Relaxed structures from a DFT study of these cases:
- an O vacancy with added 2 F near the interface of Si4O5N2 on Si(001)
- an O vacancy near the interface of Si4O5N2 on Si(001)

They can include metastable forms and reference structures, such as a clean host or a free molecule. Learned potentials proposed many of the starting structures, and made any amorphous part.

A periodic cell (F2H6N22O53Si154, charge +2), relaxed in r2SCAN:
237
Lattice="11.5491 0 0 0 11.5491 0 -0.5436 -0.5228 28.8671" pbc="T T T"
O 10.913 7.298 0.174
O 0.395 11.336 0.31
O 3.307 11.317 0.344
Si 10.299 11.412 0.49
Si 2.197 3.54 0.636
Si 9.296 3.841 0.59
O 5.152 6.01 0.601
Si 4.95 11.245 0.632
Si 4.572 7.52 0.661
Si 5.206 3.272 0.825
Si 9.466 7.437 1.008
Si 2.268 7.575 1.012
Si 1.844 11.339 1.124
Si 9.556 1.778 1.814
O 5.542 8.055 1.86
Si 5.469 5.222 2.042
Si 1.782 5.508 2.011
Si 9.541 9.571 1.955
Si 5.487 1.448 2.143
Si 1.83 1.819 2.232
Si 9.363 5.511 2.244
Si 5.528 9.648 2.298
Si 1.812 9.404 2.382
Si 7.582 1.709 3.266
Si 11.346 1.848 3.41
Si 11.396 5.544 3.421
Si 7.378 5.598 3.426
Si 7.612 9.643 3.391
Si 3.634 5.542 3.497
Si 11.326 9.448 3.506
Si 3.692 1.713 3.627
Si 3.677 9.554 3.743
Si 7.489 3.639 4.733
Si 7.489 7.601 4.705
Si 7.576 -0.078 4.82
Si 11.35 7.484 4.801
Si 11.356 11.435 4.782
Si 3.688 3.673 4.912
Si 11.369 3.691 4.859
Si 3.688 7.492 4.865
Si 3.636 11.435 5.054
Si 9.401 7.518 6.125
Si 1.736 3.672 6.232
Si 5.635 3.662 6.208
Si 9.404 3.691 6.159
Si 1.726 7.522 6.175
Si 5.629 7.544 6.175
Si 5.653 11.414 6.222
Si 9.468 11.43 6.192
Si 1.657 11.424 6.251
Si 5.639 5.615 7.543
Si 9.411 5.619 7.534
Si 1.703 9.458 7.526
Si 5.61 9.462 7.545
Si 9.44 9.458 7.499
Si 1.716 1.77 7.607
Si 5.617 1.759 7.587
Si 9.444 1.782 7.565
Si 1.736 5.617 7.569
Si 3.672 1.748 8.911
Si 7.524 1.759 8.939
Si 11.353 1.773 8.947
Si 3.69 5.624 8.904
Si 7.523 5.622 8.94
Si 11.346 5.625 8.915
Si 3.641 9.48 8.861
Si 7.533 9.459 8.898
Si 11.35 9.47 8.892
Si 3.654 7.582 10.246
Si -0.184 -0.174 10.29
Si 3.655 -0.18 10.263
Si 7.52 -0.183 10.284
Si -0.185 3.689 10.282
Si 3.681 3.67 10.251
Si 7.514 3.682 10.274
Si -0.184 7.575 10.266
Si 7.525 7.56 10.289
Si 5.565 -0.177 11.627
Si 9.441 -0.167 11.646
Si 9.434 3.646 11.612
Si 1.763 3.651 11.616
Si 5.588 3.683 11.628
Si 1.74 7.549 11.643
Si 5.566 7.64 11.615
Si 9.462 7.585 11.636
Si 1.755 -0.177 11.658
Si 1.744 5.574 12.949
Si 9.484 5.598 12.871
Si 5.522 5.682 12.873
Si 1.737 1.747 13.031
Si 5.587 1.732 12.979
Si 9.412 1.739 13.015
Si 1.792 9.458 13.054
Si 5.629 9.522 13.089
Si 9.417 9.493 13.057
Si 7.51 5.775 14.057
Si -0.185 5.405 14.276
Si 3.645 5.648 14.33
Si -0.215 1.673 14.377
Si 7.477 1.716 14.378
Si 3.69 1.773 14.368
Si -0.169 9.46 14.356
Si 3.705 9.502 14.489
Si 7.544 9.634 14.523
Si 7.318 3.851 15.282
Si -0.216 7.375 15.486
Si 7.528 7.558 15.597
Si 3.683 3.729 15.718
Si -0.212 -0.227 15.81
Si 3.729 -0.08 15.826
Si 11.193 3.537 15.802
Si 3.849 7.495 15.824
Si 7.618 -0.008 16.062
Si 1.717 7.588 16.691
Si 9.022 3.862 16.774
Si 5.639 4.426 16.831
Si 9.453 7.098 16.826
H 1.72 1.718 16.983
Si 1.716 3.382 16.971
Si 5.825 6.779 16.987
Si 1.724 0.071 17.063
Si 5.583 -0.025 17.312
N 9.263 5.435 17.417
Si 9.668 -0.04 17.498
F 1.471 8.922 17.575
O 8.294 2.754 17.799
O 5.351 10.101 18.161
N 5.649 1.34 18.445
O 6.042 3.946 18.374
O 10.258 1.135 18.517
O 1.984 3.631 18.547
O 6.289 6.959 18.538
N 9.813 7.624 18.451
O 9.487 10.224 18.467
Si 6.9 2.587 18.641
Si 9.693 5.982 18.969
O 11.104 5.356 19.444
Si 1.838 -0.039 19.458
O 3.357 8.697 19.475
Si 9.397 8.937 19.457
Si 4.429 9.936 19.509
N 3.564 -0.102 19.597
Si 4.551 1.311 19.825
Si 7.142 7.049 19.93
Si 10.844 1.361 20.04
N 1.034 1.498 19.976
N 7.803 8.653 20.019
O 7.411 2.304 20.132
Si 1.938 3.023 20.082
N 8.48 5.905 20.14
N 1.189 10.07 20.224
O 1.3 7.089 20.434
Si 2.06 8.558 20.472
N 3.494 2.509 20.603
O 7.554 -0.317 20.808
Si 0.432 5.694 20.774
O 10.351 9.074 20.806
O 5.406 9.683 20.765
O 10.529 0.046 20.904
O 10.145 2.555 20.883
O 1.356 4.317 20.948
H 6.13 6.83 20.961
Si 7.006 9.73 21.075
Si 7.064 1.167 21.264
Si -0.178 10.275 21.27
N 5.38 1.14 21.364
Si 9.026 5.649 21.758
F 2.606 8.639 21.947
N 10.773 5.888 22.016
H 2.92 0.497 22.101
Si 3.898 1.59 22.114
Si 9.274 2.679 22.282
O 8.641 4.161 22.258
O 8.025 1.644 22.467
O 8.102 6.716 22.546
O 7.289 9.266 22.607
O 0.39 10.473 22.772
Si 7.223 7.814 23.339
O 5.641 7.417 23.388
O 10.226 2.416 23.548
O 3.965 2.035 23.671
Si 10.985 6.178 23.723
H 1.255 4.714 23.772
O 10.825 7.763 24.064
Si 0.989 10.925 24.246
H 7.083 4.377 24.336
N 0.877 5.474 24.323
O 2.514 -0.061 24.377
O 9.656 5.553 24.437
O 3.236 8.074 24.399
Si 4.713 7.497 24.718
O 0.092 0.603 24.78
Si 3.585 1.03 24.945
N 7.848 7.747 24.93
Si 10.473 1.69 24.977
N 7.125 4.945 25.171
N 0.886 9.492 25.162
Si 8.398 6.08 25.323
Si 10.909 8.764 25.349
O 4.913 0.256 25.444
O 4.611 6.006 25.386
O 9.795 9.929 25.417
O 9.176 0.93 25.578
Si 2.203 8.508 25.584
N 5.391 8.604 25.847
O 10.903 2.847 26.001
Si 1.359 5.558 25.987
N 7.275 10.543 26.033
O 3.029 1.951 26.148
Si 7.07 8.823 26.053
Si 5.747 5.13 26.173
Si 8.899 11.022 26.232
O 1.801 7.087 26.255
O 2.487 4.475 26.406
Si 5.94 -0.092 26.67
O 10.864 7.922 26.723
O 2.968 9.389 26.692
N 5.109 3.658 26.799
N 8.88 6.139 26.949
Si 3.411 3.288 27.019
N 0.017 5.268 27.032
Si 4.464 9.093 27.193
O 6.501 1.285 27.315
Si -0.401 3.638 27.377
O 6.301 6.019 27.427
Si 10.463 6.518 27.436
O 7.474 8.369 27.567
O 9.24 11.027 27.824
Si 6.096 2.743 27.928
N 5.114 10.529 27.904
Si 7.634 6.779 27.952
O 0.739 2.817 28.169
O 4.385 7.88 28.241
O 9.937 3.638 28.417
O 7.459 3.433 28.461
H 1.203 7.315 28.53
N 3.2 2.978 28.737

A periodic cell (F2H6N22O53Si154, charge +1, net moment 1 μB), relaxed in r2SCAN:
237
Lattice="11.5491 0 0 0 11.5491 0 -0.5436 -0.5228 28.8671" pbc="T T T"
O 10.906 7.299 0.177
O 0.389 11.341 0.317
O 3.302 11.323 0.351
Si 10.291 11.417 0.492
Si 2.19 3.542 0.633
Si 9.289 3.843 0.587
O 5.145 6.012 0.605
Si 4.948 11.251 0.627
Si 4.572 7.526 0.659
Si 5.196 3.272 0.82
Si 9.458 7.442 1.007
Si 2.269 7.577 1.015
Si 1.839 11.343 1.128
Si 9.552 1.783 1.821
O 5.551 8.064 1.849
Si 5.465 5.223 2.045
Si 1.783 5.512 2.022
Si 9.537 9.575 1.963
Si 5.487 1.454 2.147
Si 1.825 1.826 2.239
Si 9.363 5.516 2.245
Si 5.529 9.652 2.3
Si 1.809 9.405 2.388
Si 7.581 1.712 3.273
Si 11.344 1.852 3.415
Si 11.395 5.546 3.426
Si 7.378 5.596 3.429
Si 7.61 9.647 3.4
Si 3.636 5.54 3.504
Si 11.325 9.453 3.512
Si 3.69 1.714 3.628
Si 3.676 9.554 3.745
Si 7.491 3.641 4.744
Si 7.49 7.603 4.712
Si 7.578 -0.074 4.829
Si 11.351 7.489 4.811
Si 11.357 11.438 4.791
Si 3.691 3.674 4.923
Si 11.371 3.696 4.867
Si 3.692 7.495 4.877
Si 3.636 11.435 5.057
Si 9.402 7.523 6.135
Si 1.739 3.671 6.24
Si 5.638 3.659 6.219
Si 9.409 3.69 6.168
Si 1.729 7.525 6.185
Si 5.633 7.546 6.186
Si 5.652 11.418 6.226
Si 9.471 11.434 6.199
Si 1.66 11.427 6.257
Si 9.416 5.621 7.54
Si 1.71 9.464 7.537
Si 9.443 9.467 7.509
Si 1.721 1.771 7.618
Si 5.62 1.757 7.598
Si 9.452 1.784 7.575
Si 1.741 5.619 7.577
Si 5.641 5.616 7.552
Si 5.611 9.471 7.553
Si 3.676 1.743 8.925
Si 7.533 1.747 8.943
Si 3.694 5.625 8.915
Si 7.529 5.621 8.946
Si 11.35 5.625 8.923
Si 3.647 9.486 8.873
Si 7.535 9.477 8.905
Si 11.354 9.475 8.901
Si 11.36 1.769 8.96
Si -0.173 -0.173 10.307
Si 3.661 -0.177 10.285
Si 7.524 -0.173 10.313
Si -0.175 3.689 10.288
Si 3.682 3.671 10.259
Si 7.518 3.672 10.27
Si -0.172 7.577 10.269
Si 3.659 7.586 10.253
Si 7.529 7.572 10.276
Si 9.436 3.634 11.609
Si 1.768 3.651 11.632
Si 5.597 3.675 11.627
Si 9.462 7.598 11.623
Si 5.582 7.652 11.61
Si 1.762 -0.182 11.684
Si 5.57 -0.174 11.66
Si 9.455 -0.169 11.674
Si 1.748 7.551 11.654
Si 9.479 5.604 12.831
Si 5.54 5.686 12.843
Si 1.745 1.746 13.05
Si 5.568 1.746 13.011
Si 9.446 1.748 13.042
Si 1.756 5.578 12.958
Si 1.806 9.452 13.077
Si 5.616 9.514 13.112
Si 9.449 9.484 13.07
Si 7.52 5.776 14.044
Si -0.218 5.423 14.242
Si 3.699 5.655 14.305
Si -0.185 1.688 14.433
Si 7.489 1.725 14.375
Si 3.674 1.786 14.425
Si -0.151 9.412 14.395
Si 3.712 9.453 14.53
Si 7.559 9.622 14.516
Si 7.34 3.858 15.283
Si -0.124 7.353 15.515
Si 7.542 7.547 15.596
Si 3.633 3.774 15.729
Si -0.179 -0.251 15.81
Si 3.719 -0.11 15.825
Si -0.266 3.591 15.82
Si 3.751 7.462 15.867
Si 7.628 -0.009 16.047
Si 9.075 3.863 16.757
Si 5.633 4.435 16.8
Si 1.709 6.759 16.841
Si 9.502 7.085 16.794
Si 1.718 4.297 17.035
Si 5.791 6.787 16.953
Si 1.735 0.138 17.064
H 1.714 1.638 17.065
Si 5.584 -0.026 17.293
N 9.304 5.429 17.422
Si 9.687 -0.036 17.479
O 8.31 2.76 17.774
F 1.395 7.553 18.215
O 5.374 10.11 18.164
O 6.052 3.95 18.345
N 5.658 1.345 18.423
N 9.796 7.638 18.428
O 10.255 1.138 18.509
O 1.99 3.704 18.544
O 6.288 6.957 18.509
O 9.474 10.239 18.46
Si 6.911 2.594 18.608
Si 9.717 6.007 18.965
Si 1.838 -0.059 19.417
Si 9.39 8.944 19.433
O 11.145 5.438 19.469
O 3.369 8.708 19.463
Si 4.436 9.945 19.5
N 3.569 -0.096 19.592
Si 4.547 1.323 19.792
Si 7.142 7.05 19.891
Si 10.863 1.362 20.022
N 1.043 1.501 19.959
Si 1.932 3.042 20.035
N 7.798 8.654 20.005
O 7.419 2.304 20.105
N 8.493 5.916 20.132
N 1.192 10.047 20.211
Si 2.096 8.558 20.495
N 3.492 2.523 20.572
O 1.357 7.086 20.701
O 7.556 -0.318 20.805
Si 0.452 5.7 20.831
O 10.337 9.074 20.793
O 5.407 9.69 20.766
O 10.547 0.047 20.894
O 10.149 2.55 20.874
H 6.144 6.824 20.937
O 1.339 4.297 20.975
Si 7.005 9.729 21.059
Si 7.059 1.172 21.236
Si -0.174 10.263 21.241
N 5.378 1.156 21.342
Si 9.015 5.64 21.745
F 2.73 8.771 21.931
N 10.751 5.866 22.041
H 2.91 0.513 22.084
Si 3.889 1.605 22.076
O 8.625 4.153 22.249
Si 9.267 2.673 22.259
O 8.019 1.641 22.448
O 8.092 6.688 22.567
O 7.29 9.256 22.596
O 0.38 10.45 22.76
Si 7.216 7.808 23.325
O 5.631 7.413 23.388
O 10.206 2.418 23.543
O 3.957 2.038 23.648
Si 10.964 6.165 23.73
H 1.291 4.763 23.751
O 10.801 7.751 24.079
Si 0.978 10.916 24.22
H 7.073 4.383 24.342
N 0.864 5.472 24.333
O 2.502 -0.062 24.369
O 3.221 8.069 24.401
O 9.652 5.538 24.472
Si 4.702 7.501 24.711
O 0.077 0.592 24.761
Si 3.575 1.036 24.915
N 7.832 7.747 24.928
Si 10.467 1.688 24.96
N 7.114 4.946 25.181
N 0.874 9.491 25.158
Si 8.385 6.085 25.325
Si 10.899 8.762 25.35
O 4.901 0.264 25.436
O 4.6 6.014 25.393
O 9.783 9.926 25.428
O 9.174 0.934 25.585
Si 2.189 8.508 25.582
N 5.378 8.613 25.841
O 10.912 2.836 25.994
Si 1.347 5.561 25.988
Si 7.059 8.828 26.044
N 7.266 10.549 26.032
O 3.025 1.957 26.13
Si 5.737 5.138 26.176
Si 8.891 11.026 26.232
O 1.792 7.089 26.266
O 2.477 4.481 26.418
Si 5.927 -0.086 26.658
O 10.858 7.928 26.733
O 2.954 9.39 26.692
N 5.099 3.665 26.801
Si 3.402 3.286 27.009
N 0.003 5.269 27.033
N 8.865 6.15 26.955
Si 4.453 9.099 27.185
O 6.491 1.29 27.31
Si -0.412 3.637 27.365
O 6.289 6.023 27.436
Si 10.451 6.522 27.436
O 7.455 8.379 27.565
O 9.229 11.03 27.829
Si 6.084 2.746 27.924
N 5.101 10.536 27.898
Si 7.62 6.791 27.953
O 0.724 2.824 28.176
O 4.377 7.887 28.239
O 9.917 3.628 28.397
O 7.442 3.436 28.472
H 1.199 7.312 28.535
N 3.191 2.972 28.731

A periodic cell (F2H6N22O53Si154, charge +1, net moment 1 μB), relaxed in r2SCAN:
237
Lattice="11.5491 0 0 0 11.5491 0 -0.5436 -0.5228 28.8671" pbc="T T T"
O 10.908 7.293 0.177
O 0.391 11.339 0.318
O 3.305 11.322 0.35
Si 10.294 11.414 0.49
Si 2.192 3.539 0.628
Si 9.291 3.839 0.59
O 5.142 6.012 0.605
Si 4.95 11.246 0.628
Si 4.57 7.526 0.662
Si 5.2 3.269 0.821
Si 9.46 7.441 1.006
Si 2.267 7.586 1.014
Si 1.841 11.344 1.128
Si 9.552 1.78 1.821
O 5.542 8.062 1.86
Si 5.464 5.223 2.044
Si 1.781 5.515 2.01
Si 9.538 9.575 1.964
Si 5.487 1.451 2.147
Si 1.826 1.827 2.238
Si 9.361 5.516 2.244
Si 5.526 9.653 2.305
Si 1.811 9.41 2.395
Si 7.58 1.716 3.272
Si 11.344 1.856 3.414
Si 7.376 5.604 3.426
Si 11.396 5.554 3.42
Si 7.609 9.653 3.402
Si 3.631 5.548 3.498
Si 11.324 9.461 3.516
Si 3.69 1.719 3.627
Si 3.676 9.564 3.754
Si 7.489 3.65 4.739
Si 7.489 7.609 4.712
Si 7.576 -0.065 4.832
Si 11.35 7.494 4.81
Si 11.354 11.448 4.797
Si 3.685 3.683 4.915
Si 11.371 3.705 4.859
Si 3.69 7.499 4.877
Si 3.637 11.447 5.066
Si 9.4 7.53 6.133
Si 5.654 -0.112 6.236
Si 9.466 -0.098 6.206
Si 1.736 3.685 6.234
Si 5.631 3.677 6.207
Si 9.41 3.706 6.157
Si 1.726 7.535 6.185
Si 5.631 7.554 6.186
Si 1.658 -0.106 6.264
Si 9.415 5.627 7.539
Si 1.707 9.475 7.536
Si 9.44 9.475 7.505
Si 1.717 1.794 7.62
Si 5.616 1.79 7.599
Si 9.449 1.812 7.573
Si 1.738 5.627 7.576
Si 5.637 5.623 7.552
Si 5.611 9.481 7.55
Si 3.673 1.777 8.927
Si 7.53 1.805 8.942
Si 3.689 5.638 8.915
Si 7.526 5.621 8.944
Si 11.347 5.638 8.923
Si 3.646 9.502 8.87
Si 7.534 9.482 8.902
Si 11.349 9.491 8.898
Si 11.355 1.8 8.961
Si 3.653 7.599 10.249
Si 3.659 -0.152 10.268
Si -0.18 -0.149 10.293
Si 7.518 -0.134 10.261
Si -0.178 3.714 10.305
Si 3.679 3.697 10.278
Si 7.523 3.707 10.323
Si -0.179 7.591 10.265
Si 7.522 7.563 10.267
Si 5.585 -0.142 11.615
Si 9.427 -0.124 11.627
Si 1.74 7.579 11.649
Si 5.577 7.641 11.6
Si 9.451 7.595 11.614
Si 1.759 -0.152 11.663
Si 1.763 3.685 11.652
Si 5.581 3.705 11.671
Si 9.458 3.682 11.667
Si 5.504 5.715 12.908
Si 9.526 5.654 12.918
Si 5.568 1.738 13.013
Si 1.747 1.766 13.045
Si 9.446 1.751 13.048
Si 1.75 5.621 12.976
Si 5.65 9.539 13.033
Si 9.382 9.522 12.982
Si 1.794 9.49 13.055
Si 7.519 5.805 14.062
Si -0.244 9.497 14.273
Si -0.176 1.702 14.432
Si 7.486 1.74 14.381
Si 3.671 1.781 14.428
Si -0.145 5.529 14.364
Si 3.632 5.716 14.385
Si 3.774 9.508 14.43
Si 7.545 9.632 14.493
Si 7.327 3.88 15.287
Si -0.126 7.555 15.539
Si 7.537 7.572 15.612
Si 3.648 3.771 15.725
Si -0.178 -0.259 15.796
Si 3.673 -0.136 15.831
Si -0.293 3.6 15.813
Si 3.762 7.598 15.858
Si 7.609 -0.011 16.035
Si 9.06 3.881 16.759
Si 5.624 4.453 16.815
Si 9.509 7.134 16.81
Si 1.714 8.271 16.84
H 1.79 1.763 16.996
Si 1.743 3.259 17.011
Si 5.777 6.821 16.965
Si 1.728 10.728 17.042
Si 5.561 -0.045 17.285
N 9.322 5.456 17.399
Si 9.673 -0.067 17.46
O 8.299 2.783 17.78
O 5.383 10.082 18.157
F 1.402 7.553 18.259
N 5.646 1.33 18.418
O 6.035 3.945 18.353
O 10.22 1.115 18.489
O 6.289 6.952 18.518
N 9.826 7.632 18.454
O 9.483 10.214 18.458
Si 6.898 2.587 18.607
O 1.982 3.68 18.578
Si 9.735 5.994 18.96
Si 1.837 -0.172 19.37
O 11.14 5.387 19.473
O 3.386 8.663 19.469
Si 9.399 8.931 19.453
Si 4.447 9.909 19.495
N 3.566 -0.139 19.562
Si 4.541 1.279 19.792
N 1.053 1.409 19.858
Si 7.152 7.029 19.896
Si 10.868 1.305 19.985
Si 1.927 2.966 20.046
N 7.804 8.633 20.008
O 7.414 2.283 20.099
N 8.501 5.894 20.122
N 1.211 9.969 20.254
Si 2.115 8.478 20.511
N 3.481 2.46 20.593
O 1.385 7.002 20.711
O 7.568 -0.345 20.796
Si 0.457 5.631 20.828
O 10.333 9.046 20.821
O 5.413 9.668 20.765
O 10.569 -0.002 20.87
O 10.183 2.496 20.86
H 6.155 6.799 20.942
O 1.313 4.206 20.989
Si 7.011 9.706 21.06
Si 7.068 1.144 21.226
N 5.385 1.111 21.335
Si -0.159 10.221 21.262
Si 9.025 5.61 21.736
F 2.767 8.675 21.939
N 10.759 5.833 22.04
H 2.941 0.433 22.095
Si 3.898 1.544 22.082
Si 9.291 2.635 22.24
O 8.648 4.115 22.224
O 8.037 1.61 22.432
O 8.097 6.653 22.565
O 7.296 9.229 22.595
O 0.376 10.444 22.782
Si 7.223 7.779 23.322
O 5.636 7.392 23.389
O 10.224 2.386 23.532
O 3.961 2.002 23.646
Si 10.97 6.145 23.726
H 1.317 4.766 23.751
O 10.805 7.734 24.071
Si 0.982 10.902 24.241
H 7.08 4.36 24.346
N 0.87 5.459 24.337
O 2.507 -0.086 24.387
O 3.225 8.053 24.41
O 9.659 5.518 24.474
Si 4.708 7.485 24.713
O 0.09 0.581 24.79
Si 3.581 1.015 24.924
N 7.839 7.727 24.925
Si 10.472 1.673 24.96
N 7.12 4.927 25.182
N 0.878 9.471 25.167
Si 8.393 6.064 25.326
Si 10.901 8.742 25.345
O 4.91 0.247 25.442
O 4.606 5.999 25.395
O 9.788 9.91 25.424
O 9.175 0.917 25.575
Si 2.195 8.492 25.592
N 5.385 8.599 25.841
O 10.896 2.83 25.994
Si 1.352 5.548 25.992
Si 7.066 8.812 26.04
N 7.272 10.534 26.031
O 3.032 1.943 26.133
Si 5.743 5.122 26.177
Si 8.897 11.011 26.228
O 1.801 7.073 26.278
O 2.482 4.466 26.416
Si 5.937 -0.099 26.663
O 10.858 7.909 26.727
O 2.961 9.378 26.697
N 5.105 3.65 26.801
Si 3.408 3.274 27.009
N 0.009 5.256 27.037
N 8.869 6.13 26.957
Si 4.462 9.088 27.186
O 6.499 1.276 27.315
Si -0.41 3.624 27.366
O 6.293 6.01 27.436
Si 10.454 6.506 27.437
O 7.464 8.365 27.559
O 9.236 11.022 27.824
Si 6.091 2.735 27.926
N 5.109 10.525 27.901
Si 7.625 6.778 27.951
O 0.731 2.809 28.168
O 4.391 7.88 28.242
O 9.929 3.62 28.409
O 7.45 3.427 28.468
H 1.194 7.333 28.537
N 3.195 2.966 28.732

A periodic cell (F2H6N22O53Si154, charge +1, net moment 1 μB), relaxed in r2SCAN:
237
Lattice="11.5491 0 0 0 11.5491 0 -0.5436 -0.5228 28.8671" pbc="T T T"
O 10.896 7.308 0.175
O 0.383 11.34 0.315
O 3.298 11.32 0.349
Si 10.286 11.42 0.491
Si 2.183 3.547 0.631
Si 9.281 3.853 0.591
O 5.146 6.017 0.603
Si 4.943 11.256 0.627
Si 4.57 7.529 0.655
Si 5.192 3.281 0.817
Si 9.45 7.447 1.006
Si 2.268 7.574 1.015
Si 1.834 11.341 1.126
Si 9.55 1.787 1.82
O 5.557 8.07 1.837
Si 5.463 5.227 2.045
Si 1.78 5.51 2.024
Si 9.534 9.577 1.965
Si 5.485 1.46 2.141
Si 1.824 1.825 2.234
Si 9.353 5.522 2.249
Si 5.529 9.655 2.297
Si 1.809 9.403 2.386
Si 7.58 1.709 3.272
Si 11.345 1.847 3.413
Si 11.392 5.541 3.425
Si 7.373 5.593 3.437
Si 7.608 9.644 3.403
Si 3.635 5.535 3.506
Si 11.325 9.445 3.51
Si 3.69 1.711 3.626
Si 3.678 9.548 3.744
Si 7.493 3.634 4.747
Si 7.492 7.599 4.716
Si 7.581 -0.078 4.831
Si 11.355 7.481 4.81
Si 11.363 11.431 4.786
Si 3.696 3.667 4.926
Si 11.374 3.689 4.866
Si 3.696 7.489 4.877
Si 3.644 11.43 5.056
Si 9.408 7.509 6.133
Si 5.643 3.646 6.227
Si 1.743 3.66 6.241
Si 9.415 3.678 6.169
Si 1.733 7.512 6.185
Si 5.636 7.534 6.19
Si 5.658 11.409 6.231
Si 9.48 11.421 6.196
Si 1.667 11.415 6.255
Si 9.426 5.608 7.542
Si 1.718 9.45 7.535
Si 9.457 9.45 7.504
Si 5.634 1.744 7.612
Si 1.729 1.757 7.617
Si 9.466 1.768 7.572
Si 1.748 5.606 7.58
Si 5.65 5.603 7.559
Si 5.62 9.458 7.555
Si 3.682 1.723 8.929
Si 3.701 5.608 8.919
Si 11.36 5.608 8.928
Si 3.655 9.467 8.873
Si 7.552 9.452 8.898
Si 11.366 9.454 8.901
Si 7.559 1.723 8.95
Si 11.371 1.749 8.962
Si 7.543 5.604 8.95
Si -0.16 3.669 10.29
Si 3.691 3.651 10.261
Si 7.553 3.652 10.273
Si -0.156 7.559 10.276
Si 3.67 7.568 10.258
Si 7.551 7.555 10.281
Si 3.669 11.348 10.288
Si 7.553 11.339 10.311
Si -0.16 11.353 10.308
Si 1.777 3.627 11.64
Si 5.622 3.635 11.606
Si 9.466 3.622 11.63
Si 5.6 7.63 11.605
Si 9.482 7.581 11.638
Si 5.594 11.335 11.641
Si 9.479 -0.213 11.686
Si 1.762 7.528 11.666
Si 1.769 11.336 11.69
Si 5.582 5.645 12.807
Si 9.532 5.597 12.861
Si 1.755 1.714 13.05
Si 5.597 1.7 12.983
Si 9.454 1.712 13.034
Si 1.778 5.552 12.97
Si 1.809 9.426 13.095
Si 9.489 9.448 13.112
Si 5.633 9.49 13.112
Si 7.546 5.752 14.03
Si -0.171 5.44 14.304
Si 3.754 5.588 14.266
Si -0.188 1.638 14.421
Si 3.71 1.71 14.389
Si 7.499 1.698 14.371
Si -0.113 9.352 14.473
Si 3.724 9.422 14.527
Si 7.571 9.61 14.523
Si 7.357 3.835 15.269
Si 7.561 7.526 15.574
Si 3.7 3.683 15.673
Si -0.025 7.32 15.69
Si -0.175 -0.272 15.837
Si 3.717 -0.148 15.84
Si -0.275 3.538 15.789
Si 3.802 7.402 15.803
Si 7.622 -0.018 16.062
Si 9.08 3.852 16.756
Si 5.654 4.416 16.787
Si 1.893 6.495 16.848
Si 9.5 7.079 16.8
Si 1.755 4.109 16.919
Si 5.814 6.766 16.933
H 1.735 1.642 17.023
Si 1.734 0.144 17.087
Si 5.57 -0.023 17.32
N 9.273 5.421 17.421
Si 9.677 -0.024 17.494
O 8.317 2.748 17.774
O 5.33 10.139 18.221
O 6.071 3.959 18.34
F 0.895 8.57 18.345
N 5.648 1.367 18.427
F 2.247 6.57 18.442
N 9.688 7.645 18.443
O 10.255 1.141 18.534
O 2.005 3.662 18.484
O 6.275 6.967 18.495
O 9.416 10.261 18.476
Si 6.918 2.597 18.609
Si 9.645 6.012 18.966
O 11.098 5.489 19.446
Si 9.329 8.968 19.447
Si 1.814 0.06 19.459
O 3.25 8.801 19.459
Si 4.354 9.998 19.537
N 3.542 -0.017 19.617
Si 4.535 1.387 19.798
Si 1.655 8.6 19.756
Si 7.097 7.058 19.897
Si 10.836 1.416 20.049
N 1.014 1.592 19.995
Si 1.927 3.126 20.015
N 7.745 8.667 20.04
O 7.421 2.308 20.107
N 8.439 5.911 20.145
N 1.177 10.194 20.286
N 3.479 2.596 20.577
O 1.198 7.282 20.649
O 7.488 -0.309 20.82
Si 0.412 5.799 20.788
O 10.325 9.135 20.773
O 5.322 9.69 20.8
O 10.117 2.617 20.879
O 1.359 4.432 20.906
H 6.086 6.827 20.929
O 10.508 0.125 20.96
Si 6.93 9.742 21.079
Si 7.036 1.195 21.247
Si -0.21 10.332 21.279
N 5.355 1.217 21.352
Si 8.987 5.661 21.752
N 10.728 5.901 22.028
H 2.873 0.593 22.086
Si 3.865 1.671 22.08
Si 9.242 2.703 22.272
O 8.598 4.182 22.284
O 8.002 1.66 22.455
O 8.074 6.726 22.561
O 7.231 9.285 22.618
O 0.33 10.483 22.805
Si 7.19 7.829 23.33
O 5.61 7.415 23.384
O 10.19 2.432 23.549
O 3.941 2.078 23.661
H 1.255 4.76 23.741
Si 10.95 6.188 23.72
O 10.801 7.771 24.083
Si 0.952 10.955 24.249
H 7.055 4.406 24.334
N 0.846 5.482 24.319
O 2.483 -0.034 24.366
O 3.202 8.111 24.354
O 9.635 5.564 24.461
Si 4.678 7.519 24.701
O 0.068 0.633 24.808
Si 3.561 1.06 24.915
N 7.815 7.766 24.928
Si 10.44 1.715 24.975
N 7.093 4.971 25.171
N 0.86 9.52 25.171
Si 8.37 6.105 25.321
O 4.884 0.277 25.429
O 4.572 6.037 25.393
Si 10.888 8.783 25.354
O 9.769 9.944 25.425
O 9.149 0.949 25.588
Si 2.177 8.53 25.562
N 5.359 8.626 25.833
O 10.862 2.872 26.007
Si 1.336 5.574 25.974
Si 7.04 8.841 26.044
N 7.249 10.562 26.031
O 3.012 1.97 26.138
Si 5.718 5.159 26.17
O 1.79 7.104 26.233
Si 8.873 11.039 26.234
O 2.464 4.494 26.41
Si 5.91 -0.073 26.653
O 10.849 7.949 26.737
O 2.946 9.401 26.677
N 5.087 3.684 26.797
N 8.855 6.167 26.95
Si 3.391 3.303 27.009
N -0.002 5.292 27.028
Si 4.44 9.108 27.182
O 6.472 1.303 27.302
Si -0.422 3.663 27.375
O 6.276 6.04 27.429
Si 10.441 6.539 27.433
O 7.436 8.391 27.565
O 9.219 11.037 27.829
Si 6.077 2.762 27.917
N 5.089 10.545 27.893
Si 7.609 6.804 27.95
O 0.718 2.839 28.168
O 4.359 7.895 28.232
O 9.924 3.669 28.427
O 7.446 3.438 28.458
H 1.2 7.304 28.532
N 3.185 2.985 28.731
